Simulation summary

formula  symmetry  system  functional  remark  result
Ga2FeMn  #139  -  r2SCAN+rVV10, for the best-conducting or the mean polarisation  above a zero of ε1 at 0.42 eV that is too damped to count  lowest plasmon energy for the most conductive or the average polarisation 16.32 eV
Nd2Pr3N4  #164  -  r2SCAN, for the best-conducting or the mean polarisation  above a zero of ε1 at 1.41 eV that is too damped to count  lowest plasmon energy for the most conductive or the average polarisation 12.26 eV
Sn2ZnTb  #129  -  r2SCAN, for the best-conducting or the mean polarisation  above a zero of ε1 at 1.53 eV that is too damped to count  lowest plasmon energy for the most conductive or the average polarisation 14.04 eV
In3Te  R-3m  -  r2SCAN+rVV10, for the best-conducting or the mean polarisation  -  lowest plasmon energy for the most conductive or the average polarisation 12.45 eV
Bi2Mg2La  #164  wavelength: 633, thickness: 10  PBEsol, for the best-conducting or the mean polarisation  above a zero of ε1 at 1.03 eV that is too damped to count  lowest plasmon energy for the most conductive or the average polarisation 11.35 eV
Cu5S4  #121  -  r2SCAN+rVV10, for the best-conducting or the mean polarisation  -  lowest plasmon energy for the most conductive or the average polarisation 2.14 eV
Re4As5S4  #216  -  r2SCAN, for the best-conducting or the mean polarisation  above a zero of ε1 at 0.34 eV that is too damped to count  lowest plasmon energy for the most conductive or the average polarisation 22.05 eV
Ni16Sc6Ge7  #225  -  r2SCAN+rVV10, for the best-conducting or the mean polarisation  above a zero of ε1 at 2.96 eV that is too damped to count  lowest plasmon energy for the most conductive or the average polarisation 17.12 eV
2H-TaSe2  -  wavelength: 775, thickness: 10  r2SCAN, for the best-conducting or the mean polarisation  -  lowest plasmon energy for the most conductive or the average polarisation 0.99 eV
Bi2Sr3O  #63  -  r2SCAN+rVV10, for the best-conducting or the mean polarisation  -  lowest plasmon energy for the most conductive or the average polarisation 2.54 eV
Nb2FeCo3  P63/mmc  -  r2SCAN, for the best-conducting or the mean polarisation  above a zero of ε1 at 0.89 eV that is too damped to count  lowest plasmon energy for the most conductive or the average polarisation 20.32 eV
AlNi6Si  #123  -  r2SCAN, for the best-conducting or the mean polarisation  above a zero of ε1 at 0.33 eV that is too damped to count  lowest plasmon energy for the most conductive or the average polarisation 19.71 eV
full-Heusler MnFe2Si  -  -  r2SCAN, for the best-conducting or the mean polarisation  above a zero of ε1 at 1.01 eV that is too damped to count  lowest plasmon energy for the most conductive or the average polarisation 21.92 eV
Pb3HgHo2  #38  -  r2SCAN, for the best-conducting or the mean polarisation  -  lowest plasmon energy for the most conductive or the average polarisation 12.30 eV
Sr3Fe2O7  I4/mmm  -  r2SCAN, for the best-conducting or the mean polarisation  above a zero of ε1 at 0.98 eV that is too damped to count  lowest plasmon energy for the most conductive or the average polarisation 3.76 eV
TbS  #221  -  r2SCAN, for the best-conducting or the mean polarisation  above a zero of ε1 at 1.91 eV that is too damped to count  lowest plasmon energy for the most conductive or the average polarisation 18.08 eV
AlTaNi2  #225  -  r2SCAN, for the best-conducting or the mean polarisation  above a zero of ε1 at 1.52 eV that is too damped to count  lowest plasmon energy for the most conductive or the average polarisation 16.78 eV
In3Se4  #166  wavelength: 633, thickness: 10  r2SCAN, for the best-conducting or the mean polarisation  -  lowest plasmon energy for the most conductive or the average polarisation 1.26 eV; photon energy for an interband contribution of 1 to the imaginary permittivity (light polarized along the best-conducting direction or polarization-averaged) 1.24 eV
IrTiHf  #107  -  r2SCAN, for the best-conducting or the mean polarisation  above a zero of ε1 at 0.47 eV that is too damped to count  lowest plasmon energy for the most conductive or the average polarisation 14.99 eV
Hf2Zr2N3  C2/m  -  r2SCAN, for the best-conducting or the mean polarisation  above a zero of ε1 at 1.57 eV that is too damped to count  lowest plasmon energy for the most conductive or the average polarisation 14.58 eV
sudburyite (PdSb)  #194  wavelength: 633, thickness: 10  PBEsol, for the best-conducting or the mean polarisation  -  lowest plasmon energy for the most conductive or the average polarisation 14.70 eV
Ba8ZrNb19O36  P4/mmm  -  r2SCAN, for the best-conducting or the mean polarisation  above a zero of ε1 at 0.89 eV that is too damped to count  lowest plasmon energy for the most conductive or the average polarisation 13.35 eV
Nb3GaC2  P63/mmc  -  r2SCAN, for the best-conducting or the mean polarisation  above a zero of ε1 at 0.40 eV that is too damped to count  lowest plasmon energy for the most conductive or the average polarisation 18.50 eV
ZnHf2N  #194  -  r2SCAN, for the best-conducting or the mean polarisation  above a zero of ε1 at 0.91 eV that is too damped to count  lowest plasmon energy for the most conductive or the average polarisation 15.54 eV
Y3CSb  #127  -  r2SCAN, for the best-conducting or the mean polarisation  above a zero of ε1 at 0.79 eV that is too damped to count  lowest plasmon energy for the most conductive or the average polarisation 14.90 eV
TiSCl  Pmmn  -  r2SCAN+D4, for the best-conducting or the mean polarisation  above a zero of ε1 at 1.04 eV that is too damped to count  lowest plasmon energy for the most conductive or the average polarisation 7.55 eV
MnP-type WP  -  -  r2SCAN, for the best-conducting or the mean polarisation  above a zero of ε1 at 0.83 eV that is too damped to count  lowest plasmon energy for the most conductive or the average polarisation 23.79 eV
TcSc3  #194  -  r2SCAN+rVV10, for the best-conducting or the mean polarisation  above a zero of ε1 at 0.42 eV that is too damped to count  lowest plasmon energy for the most conductive or the average polarisation 9.64 eV
Sr2Rh12As7  P-6  -  r2SCAN, for the best-conducting or the mean polarisation  above a zero of ε1 at 0.60 eV that is too damped to count  lowest plasmon energy for the most conductive or the average polarisation 17.70 eV
TiOF  #123  wavelength: 633, thickness: 10  r2SCAN, for the best-conducting or the mean polarisation  -  lowest plasmon energy for the most conductive or the average polarisation 3.13 eV
AcHg2  P6/mmm  -  r2SCAN, for the best-conducting or the mean polarisation  above a zero of ε1 at 2.47 eV that is too damped to count  lowest plasmon energy for the most conductive or the average polarisation 9.03 eV
YHfN  P-6m2  -  r2SCAN, for the best-conducting or the mean polarisation  above a zero of ε1 at 0.31 eV that is too damped to count  lowest plasmon energy for the most conductive or the average polarisation 13.68 eV